Simulation summary

Ba4GeAs4 (P-43n) | r2SCAN+rVV10 | number of electrons in occupied 5p states per Ba atom: 6.0 | DOS-weighted average of E − E_VBM over occupied Ba 5p states: -13.07 eV | number of electrons in occupied 4s states per Ge atom: 1.3 | DOS-weighted average of E − E_VBM over occupied Ge 4s states: -8.98 eV | number of electrons in occupied 4p states per Ge atom: 2.6 | number of electrons in occupied 4s states per As atom: 1.7
RuIrGaAl (F-43m) | r²SCAN | number of electrons in occupied 4p states per Ga atom: 2.1 | mean energy of the filled gallium 4p states measured from the Fermi level: -4.43 eV | number of electrons in occupied 3p states per Al atom: 2.0 | mean energy of the filled aluminum 3p states measured from the Fermi level: -4.37 eV
Fe3Ni12Ga (P4/mmm) | r²SCAN | number of electrons in occupied 3d states per Fe atom: 6.6 | mean energy of the filled iron 3d states measured from the Fermi level: -3.78 eV | number of electrons in occupied 3d states per Ni atom: 8.8 | mean energy of the filled nickel 3d states measured from the Fermi level: -2.38 eV | number of electrons in occupied 4s states per Ga atom: 1.3 | mean energy of the filled gallium 4s states measured from the Fermi level: -7.64 eV
Rb2NaSbCl6 (P2_1/c) | r2SCAN+rVV10 | number of electrons in occupied 4p states per Rb atom: 6.0 | DOS-weighted average of E − E_VBM over occupied Rb 4p states: -9.44 eV | number of electrons in occupied 5s states per Sb atom: 2.0 | DOS-weighted average of E − E_VBM over occupied Sb 5s states: -6.91 eV | number of electrons in occupied 5p states per Sb atom: 1.9 | number of electrons in occupied 3p states per Cl atom: 5.6
TaGeSi (P4/nmm) | r²SCAN | number of electrons in occupied 3p states per Si atom: 2.8 | mean energy of the filled silicon 3p states measured from the Fermi level: -4.19 eV
TiSnO3 (I4/m) | r2SCAN+rVV10 | number of electrons in occupied 3d states per Ti atom: 2.0 | DOS-weighted average of E − E_VBM over occupied Ti 3d states: -4.54 eV | number of electrons in occupied 5s states per Sn atom: 1.6 | DOS-weighted average of E − E_VBM over occupied Sn 5s states: -4.16 eV | number of electrons in occupied 5p states per Sn atom: 1.1 | DOS-weighted average of E − E_VBM over occupied Sn 5p states: -3.45 eV
FeCu5 (C2/m) | r²SCAN | number of electrons in occupied 3d states per Fe atom: 6.7 | mean energy of the filled iron 3d states measured from the Fermi level: -3.01 eV | number of electrons in occupied 3d states per Cu atom: 9.8 | mean energy of the filled copper 3d states measured from the Fermi level: -3.11 eV
Rb3Ac2PaTe6 (C2/m) | r2SCAN+rVV10 | number of electrons in occupied 5f states per Pa atom: 2.1 | mean energy of the filled protactinium 5f states measured from the Fermi level: -0.57 eV | number of electrons in occupied 5s states per Te atom: 1.7 | mean energy of the filled tellurium 5s states measured from the Fermi level: -11.62 eV | number of electrons in occupied 5p states per Te atom: 4.7 | mean energy of the filled tellurium 5p states measured from the Fermi level: -3.29 eV